Calculated properties

With the mean of r2SCAN and BEEF-vdW, we obtain for oxygen on Ir(111) at -1.3% strain an energy of adsorption of oxygen at 1/4 ML surface coverage of -1.51 eV, an incremental adsorption energy of O from 1/4 to 1/2 ML coverage of -1.22 eV, an energy of adsorption of additional oxygen from 1/2 up to 1 monolayer coverage of -0.11 eV, a ΔΦ at 1/4 ML of 0.29 eV, a wavenumber of the perpendicular mode of adsorbed O at 1/4 ML of 504 1/cm and an E(swapped) − E(unswapped) for the top two layers under oxygen of 0.00 eV/atom.